DFT results

trigonal Ge$_3$TeSe$_2$ (space group P3m1, trigonal), Te antisite on the Ge site, 1b site (1/3, 2/3, 0.32), under the growth conditions most favorable for the defect / r2SCAN+rVV10 with HSE06 band edges (remark: further charges may be stable) / defect formation energy at the valence band maximum (q = +2): 0.82 eV / defect formation energy at the valence band maximum (q = +1): 1.15 eV / defect formation energy at the valence band maximum (q = 0): 1.36 eV
tetragonal BaCuTeF (space group P4/nmm, tetragonal), neutral vacant Te site, Te-rich limit / r²SCAN / formation enthalpy: 2.67 eV
tetragonal TaSiAs (space group P4/nmm, tetragonal), dilute B dopant on a Si site / r²SCAN / enthalpy of dissolution per solute atom at saturation: 1.10 eV / solute relaxation volume: -8.1 Å³ per solute atom
trigonal BaBiSbO$_6$ (space group P$\bar{3}$1c, trigonal), Sb antisite on the Bi site / r2SCAN with HSE06 band edges (remark: Its formation energy is below zero at every Fermi level, so either the crystal takes up this defect in bulk, or a competing phase that would limit it isn't listed) / number of unpaired electrons per defect of charge +1: 1 / number of unpaired electrons per defect of charge 0: 0.00